Computed values

* hydroxylated (0001) surface of α-Al2O3 with a bridging OH density of 15.3 nm⁻², C atom (in a molecule with no bond to the surface; bonded to 3 C and Ru; one of 2 alike) of intact adsorbed Ru(EtCp)2, adsorbed at an areal density of 0.73/nm²: HSE06 ΔSCF on r2SCAN+rVV10 geometries (remark: its lab check passed, but had no case like this) C 1s core ionization energy (relative to the vacuum level of the surface with no adsorbate, calibrated using one experimental peak) 289.20 eV
* single W adatom at a close-packed step of Au(100): GGA-PBEsol (remark: the same calculation in r2SCAN+rVV10 missed its lab check on metal adatoms; the adatom is metastable, as it's lower once it enters or rearranges the surface) ΔE_ads at the bottom of the step, from the free atom (negative for exothermic adsorption) -5.066 eV
* amorphous In-Ga-Zn-O (In:Ga:Zn = 2:1:3), O atom (of a hydroxyl; neighbours In at 2.12 Å (which has 4 O), In at 2.32 Å (5 O), In at 2.60 Å (6 O); H at 0.973 Å; 0.97 Å from the defect) at interstitial H (charge +1; as a hydroxyl; nearest metals In at 2.5 Å, In at 2.7 Å, In at 2.8 Å, Zn at 2.9 Å and Zn at 3.1 Å), 1 eV broadening, energies calibrated against the measured ZnO peak: r2SCAN with a full core hole (remark: not checked against measurements; a learned potential made the glass) σ_peak (O K-edge absorption, 1st of 2 peaks) 1.11 Mb, X-ray absorption cross-section σ at the 2nd of 2 O K-edge peaks 1.10 Mb
* amorphous In-Ga-Zn-O (In:Ga:Zn = 2:1:1), O atom (neighbours In at 2.07 Å (which has 4 O), In at 2.16 Å (5 O), In at 2.20 Å (5 O), In at 2.30 Å (4 O); 2.46 Å from the defect) at an O vacancy holding two H (charge 0; as two H on metals; the missing O was bonded to 3 In; nearest metals In at 1.9 Å, In at 2.1 Å, In at 2.3 Å, In at 3.1 Å and Ga at 3.4 Å): r²SCAN (remark: such values missed their lab check; a learned potential made the glass) ¹⁷O quadrupolar coupling constant C_Q -1.72 MHz, asymmetry parameter η of the electric field gradient tensor 0.82
* Fe cluster with 5 atoms on Ag(111), lowest-energy structure found, unreacted with the surface: RPBE (remark: the same calculation in r2SCAN+rVV10 missed its lab check) energy per atom to break the cluster up completely into isolated adatoms on the surface 1.08 eV, adatom detachment energy (one atom, final state an isolated adatom) 1.72 eV, energy per atom above the bulk-metal reference 1.39 eV, cluster binding energy per atom with respect to atoms in vacuum (> 0 if bound) 2.88 eV, splitting energy into 3-atom + 2-atom adsorbed clusters 2.22 eV
* zinc-blende GaAs (F-43m), Os on Ga's site, charge 0, spin 1/2, about C3v symmetry, nucleus: Ga with 4 As at 2.45 Å, 7.96 Å from the atom with the most spin, mean of 3 alike: PBEsol on HSE06 geometries (remark: sensitive to the k-mesh; rough, as it's sensitive to the k-mesh; the isotropic part lacks core polarization) Fermi contact term for ⁶⁹Ga 46.5 MHz, axial hyperfine coupling constant b of ⁶⁹Ga (with A∥ = a + 2b) 1.09 MHz
* a-AlN, reaction Al-N + CH3OH → Al-OCH3 + H-N of one molecule with one Al-N bond, at one 1.9 Å bond picked for a low transition state, with the attacked Al bonded to 4 N, and the leaving N to 5 Al at angles of 85°, 96°, 104° and 133° to the bond: rev-vdW-DF2 on r2SCAN+rVV10 geometries (remark: barely checked against measurements; a learned potential made the glass; other bonds change too; probably about 0.2 eV too low, to judge by coupled cluster on molecules; the search is unsure in glasses with a metal; the attacked bond doesn't fully break) ΔE‡ (relative to the separated gas molecule and glass) 2.77 eV
* SiHCl3 adsorbed on Si-terminated tetragonal MoSi2(112) precovered with 2.4 (CH3)3CN per nm², 1.65 nm² cell: rev-vdW-DF2 net Bader charge of the adsorbate -0.01 e, adsorption-induced work function shift Δφ 0.21 eV, largest harmonic frequency of the adsorbed species 2197 cm^-1
* a free-standing (0001) film of 3 cation layers cut from wurtzite (P63mc) GaN, 2×2 cell, with 3 × (OH⁻ added on the positive face and H⁺ added on the negative face) per 35 Å² cell: r2SCAN+rVV10 (remark: not checked against measurements) projection of the mid-slab polar displacement onto its bulk direction, normalized by the bulk magnitude 117 %, absolute in-plane polar displacement of the cations with respect to the anions at mid-film 0.031 Å, u_cation − u_anion at the slab center, projected on the normal pointing to the positive face 0.746 Å
* hydroxylated (101) face of α-cristobalite SiO2 with 4.9 OH nm⁻² present as single silanols, band of the bend of OH bonded to Hf and Si (one mode per cell) at the reacting site after the step O-HfBr3* + H2S → O-HfBr2(SH)* + HBr (earlier: HfBr4 binds at O-H and loses Br as HBr), cell area 1.6 nm²: GGA-PBEsol (remark: not checked against measurements; the product may have lower forms) IR intensity per cell with the field normal to the surface 110 km/mol
* SiH2I2* dissociation into SiHI2* and H* on Si-terminated NiSi2(111) with 15.6 preadsorbed Ni atoms per nm², surface cell area 1.15 nm²: r2SCAN+rVV10//rev-vdW-DF2 (remark: the same calculation in rev-vdW-DF2 missed its lab check on clean surfaces' barriers; an adsorbed state may be short-lived; it may split as it lands) activation barrier relative to the adsorbed reactant 0.09 eV
* short-circuited oxide capacitor of tetragonal BaTiO3 (001) (P4mm) on SrRuO3(001) and under SrMoO3(001), both electrodes with SrO termination, 17 cation planes thick, ending in TiO2, cubic perovskite SrRuO3 and cubic perovskite SrMoO3 strained to fit the film, abrupt single-domain model, polarized away from the top interface, reached by spontaneous reversal from the opposite polarity: r2SCAN+rVV10 (remark: the same calculation in HSE06 missed its lab check; sensitive to the k-mesh; sensitive to spin; a band edge is near the Fermi level in r2SCAN+rVV10, so carriers may spill into the film) E_C − E_F at the interface that the polarisation points away from 0.37 eV, conduction-band offset from the electrode Fermi level (P toward the interface) 0.19 eV, hole injection barrier at the electrode from which the polarization points away 1.85 eV, Schottky barrier for holes Φ_Bp (P toward the contact) 2.04 eV
* rock-salt SrO with 1 Mg for Sr in 16 formula units, stress-free, space group R3m, pseudocubic axes a ≤ b ≤ c: DFT-LDA (remark: not checked against measurements; includes local shifts around the defects) avg. Sr polar shift ∥ a 0.024 Å, avg. Sr polar shift ∥ b 0.024 Å, c component of the average Sr polar displacement 0.024 Å, ionic polarization calculated from formal charges 6.3 μC/cm²
* ZnInGaO4 (R3m), Pb on Ga's site, ordered model, charge +1, no free-carrier scattering, averaged over directions: PBEsol (partly with r2SCAN force constants) + T-matrix and Boltzmann transport (remark: the same calculation in r2SCAN missed its lab check on dopants that give free carriers; the defect's scattering is probably a little low; the real, disordered material conducts heat much less well) k_L (300 K, defect conc. 1e17 cm⁻³) 22.7 W/mK, lattice component of the thermal conductivity at 300 K with 1 × 10¹⁸ defects per cm³ 22.6 W/mK, 300 K lattice thermal conductivity at a defect density of 1E19 cm-3 21.7 W/mK, lattice thermal conductivity at 300 K for a defect concentration of 1 × 10²⁰ cm⁻³ 17.3 W/mK, phonon heat conductivity for 1 × 10²¹ defects per cubic centimeter at 300 K 9.49 W/mK
* reaction Al(CH3O)(CH3)* → Al(CH3O)* + CH3* on Al-terminated D0₂₃-ZrAl3(110): harmonic transition-state theory on rev-vdW-DF2 (remark: this method missed its lab check on barriers) log10 k_f(200 °C) in s⁻¹ 3.3, log10 k_f(300 °C) in s⁻¹ 5.0, log10 k_f(400 °C) in s⁻¹ 6.2, log10 of the backward rate constant in site⁻¹ s⁻¹ at 300 °C and unit coverages 11.7
* a Si dangling bond (backed by three O) with added Cl near the interface of SiO2 on Si(001) (model 2), 2.6 Å into the amorphous SiO2 from interface 1: HSE (remark: one site in one model) total spin magnetization in charge state 0 0.00 μ_B, Cl–Si bond length, the shortest bond of the Cl atom, in charge state 0 1.995 Å, Q(Cl) from IAO analysis, charge state 0 -0.27 e